Calculated properties

| Crystal | Space group | System | Functional | Remark | Result | measured |
|---|---|---|---|---|---|---|
| Sc2Te3 | - | sheet, +1% uniaxial strain along a shortest lattice vector | PBE | - | minimum optical phonon frequency ω_min at the Γ point (imaginary modes negative) 44.99 cm-1 | - |
| TiSSe | P3m1, #156 | in the unit cell of ZrSSe | PBE+D3(BJ) | - | minimum optical phonon frequency ω_min at the Γ point (imaginary modes negative) 59.37 cm-1 | - |
| Ni6SbSe2 | I4mm, #107 | - | MACE-MPA-0 (machine-learned potential) | - | minimum optical phonon frequency ω_min at the Γ point (imaginary modes negative) 52.14 cm-1 | - |
| trigonal tellurium | - | (0001)-plane biaxial strain: +3%, cell clamped out of plane | PBEsol+D3 | - | minimum optical phonon frequency ω_min at the Γ point (imaginary modes negative) 70.28 cm-1 | - |
| theta-aluminum(III) oxide | - | uniaxial [010] strain of +0.5% | rigid-ion Morse (force field) | - | minimum optical phonon frequency ω_min at the Γ point (imaginary modes negative) 179.0 cm-1 | - |
| BN | F-43m | -1.5% uniaxial strain along [111] | LDA | - | minimum optical phonon frequency ω_min at the Γ point (imaginary modes negative) 1080 cm-1 | - |
| MgCd2 | Fd-3m, #227 | - | PBE | - | minimum optical phonon frequency ω_min at the Γ point (imaginary modes negative) -36.94 cm-1 | - |
| ordered Ge0.75Si0.25 | P3m1, #156 | under +6.75% shear between [0001] and [11-20] | GFN1-xTB (tight binding) | - | minimum optical phonon frequency ω_min at the Γ point (imaginary modes negative) 54.15 cm-1 | - |
| β-CuPd | - | +2% biaxial strain parallel to (001) | SevenNet-0 (machine-learned potential) | - | minimum optical phonon frequency ω_min at the Γ point (imaginary modes negative) 187.8 cm-1 | - |
| elemental ruthenium | - | (0001)-plane biaxial strain: +1%, cell clamped out of plane | PET-OMat-S (machine-learned potential) | - | minimum optical phonon frequency ω_min at the Γ point (imaginary modes negative) 188.6 cm-1 | - |
| AgAl | Fd-3m, #227 | - | LDA | - | minimum optical phonon frequency ω_min at the Γ point (imaginary modes negative) 122.2 cm-1 | - |
| 2H-germanium | - | under 1.5 GPa pressure | PBEsol | - | minimum optical phonon frequency ω_min at the Γ point (imaginary modes negative) 47.35 cm-1 | - |
| Ti2GaB | P63/mmc, #194 | - | PBEsol | - | minimum optical phonon frequency ω_min at the Γ point (imaginary modes negative) 83.10 cm-1 | - |
| Li12Ga4SO11 | Amm2 | - | PBEsol | - | minimum optical phonon frequency ω_min at the Γ point (imaginary modes negative) -93.02 cm-1 | - |
| titanium monosilicide | Cmmm, #65 | (001)-plane biaxial strain: +4.5%, cell clamped out of plane | r2SCAN | - | minimum optical phonon frequency ω_min at the Γ point (imaginary modes negative) 99.78 cm-1 | - |
| CuSbF4 | Cmmm, #65 | - | PW91 | - | minimum optical phonon frequency ω_min at the Γ point (imaginary modes negative) -63.81 cm-1 | - |
| ordered Si0.1Ge0.9 | R3m, #160 | - | MACE-MPA-0 (machine-learned potential) | - | minimum optical phonon frequency ω_min at the Γ point (imaginary modes negative) 49.03 cm-1 | - |
| tetragonal barium metatitanate | P4mm, #99 | - | revPBE+U | - | minimum optical phonon frequency ω_min at the Γ point (imaginary modes negative) -52.49 cm-1; orientationally averaged electronic relative permittivity εr,∞ 5.381; mean long-wavelength refractive index 2.320; birefringence (ne − no) -0.137 | electronic permittivity = 5.8 (from n squared), refractive index = 2.4 (average index), size of the birefringence = 0.055 (tetragonal, single crystal, at 589 nm, 298 K, optically negative, nc < na) |
| WSSe | P-6m2 | -0.8% biaxial strain in the (0001) plane | GFN1-xTB (tight binding) | - | minimum optical phonon frequency ω_min at the Γ point (imaginary modes negative) 16.91 cm-1 | - |
| La5AlO9 | P3m1 | - | MACE-MPA-0+D3(BJ) (machine-learned potential) | - | minimum optical phonon frequency ω_min at the Γ point (imaginary modes negative) -234.9 cm-1 | - |
| spinel zinc thiochromite | Fd-3m, #227 | uniaxial [001] strain of -1.5% | PET-OMat-S (machine-learned potential) | - | minimum optical phonon frequency ω_min at the Γ point (imaginary modes negative) 120.0 cm-1 | - |
| indium(II) sulfide | P-6m2, #187 | in the unit cell of InSe | PET-MAD-S 1.6+D3(BJ) (machine-learned potential) | - | minimum optical phonon frequency ω_min at the Γ point (imaginary modes negative) 12.25 cm-1 | - |
| InGa2N3 | C222 | - | r2SCAN | - | minimum optical phonon frequency ω_min at the Γ point (imaginary modes negative) 125.2 cm-1 | - |
| Ge3Si3N8 | R3 | - | LDA | - | minimum optical phonon frequency ω_min at the Γ point (imaginary modes negative) 179.0 cm-1 | - |
| HfMo2 | Fd-3m, #227 | - | LDA | - | minimum optical phonon frequency ω_min at the Γ point (imaginary modes negative) 141.5 cm-1 | - |
| cadmium monoxide | P4/nmm, #129 | - | LDA | - | minimum optical phonon frequency ω_min at the Γ point (imaginary modes negative) -204.7 cm-1 | - |
| rubidium hexachloroplumbate(IV) | Fm-3m, #225 | - | PBEsol | - | minimum optical phonon frequency ω_min at the Γ point (imaginary modes negative) -25.21 cm-1 | - |
| ZrO2 | P42/nmc | -2.4% biaxial strain in the (001) plane | rigid-ion Morse (force field) | doubtful | minimum optical phonon frequency ω_min at the Γ point (imaginary modes negative) 483.6 cm-1 | - |
| Fe3Co6InAl2 | Immm, #71 | - | MACE-MPA-0 (machine-learned potential) | - | minimum optical phonon frequency ω_min at the Γ point (imaginary modes negative) 99.14 cm-1 | - |
| TiCo | Pm-3m, #221 | -1.5% biaxial strain parallel to (001) | MEAM (force field) | - | minimum optical phonon frequency ω_min at the Γ point (imaginary modes negative) 305.5 cm-1 | - |
| hcp Ni | P63/mmc | - | PBEsol | - | minimum optical phonon frequency ω_min at the Γ point (imaginary modes negative) 142.3 cm-1 | - |
| ordered Mo0.5W0.5Te2 | - | sheet, both in-plane lattice constants changed by +0.75% | LDA | - | minimum optical phonon frequency ω_min at the Γ point (imaginary modes negative) 73.40 cm-1 | - |